DFT results

Q: What does PET-OMAD-S (machine-learned potential) give for triclinic Te4Se5 [P1] (P1 order with 22% unlike pairs)?
A: The energy relative to the P1 ordering with 89% unlike pairs is 29.31 meV/atom.